{"formula": "C4Mn3O12Sr", "sg": "#155", "xc": "r2SCAN+U", "electric field gradient V_zz at Sr [×10²¹ V/m²]": -4.50, "(V_xx − V_yy)/V_zz at the Sr site": 0.00, "Sr quadrupolar coupling constant C_Q (absolute value) [MHz]": 33.2, "highest ν_NQR(Sr) [MHz]": 5.53, "electric field gradient V_zz at Mn [×10²¹ V/m²]": -1.02, "(V_xx − V_yy)/V_zz at the Mn site": 0.75}
{"formula": "As2NbV", "sg": "#62", "xc": "DFT (r2SCAN)", "plasma energy [eV]": 0.75, "root-mean-square Fermi velocity [×10⁵ m/s]": 1.91, "figure of merit ρ_0λ [×10⁻¹⁶ Ω m²]": 196, "ω_p,min [eV]": 0.62, "largest principal value of ω_p [eV]": 0.86, "resistivity–mean free path product along the best axis [×10⁻¹⁶ Ω m²]": 156}